Q: What does r²SCAN+U and HSE06 give for SmMn(SeO3)2Cl (space group P-1)?
A: The band center of the strongest IR absorption is 696 cm^-1, the band strength A of the most intense IR absorption is 1319 km/mol, the IR intensity summed over all modes is 5478 km/mol and the frequency of the highest polar LO mode is 842 cm^-1.

Q: What does hybrid DFT (HSE06) give for BaZn(CO3)2 (space group R-3, no. 148)?
A: The optical permittivity ε_opt is 2.80, the index of refraction is 1.67, the optical birefringence is 0.179, the sub-gap reflectivity R is 0.063 and the electronic dipole polarizability is 11.1 Å³ per formula unit.

Q: What does DFT (r2SCAN) give for Ho2O2S (space group P-3m1, no. 164)?
A: The highest lattice vibrational frequency is 565 cm^-1, the highest long-wavelength LO phonon frequency ω_LO is 564 cm^-1, the arithmetic mean of the phonon frequencies is 277 cm^-1, the Debye temperature θ_D from the average phonon frequency is 532 K, the largest phonon DOS gap is 0 cm^-1 and the ZPE is 51.6 meV/atom.

Task: estimate the r²SCAN and HSE06 result for CuCdF4 (copper cadmium fluoride) (space group I4/mcm, no. 140).
Answer: optical permittivity ε_opt 2.51, ionic contribution to the dielectric constant 4.42, index of refraction 1.58, optical birefringence 0.023, sub-gap reflectivity R 0.051 and electronic dipole polarizability 5.83 Å³ per formula unit